rev-vdW-DF2 predicts that the reaction Al(dmap)I* → AlI* + dmap* on Al/Cu-terminated θ-CuAl2(101) (dmap: 1-dimethylamino-2-propoxide) has a Al-N distance in the transition state (breaking bond) of 3.00 Å, a magnitude of the transition state's imaginary frequency (rigid slab) of 109 cm-1, a net Bader charge on the adsorbate in the transition state of -0.48 e and a zero-point correction to the forward barrier of -0.06 eV.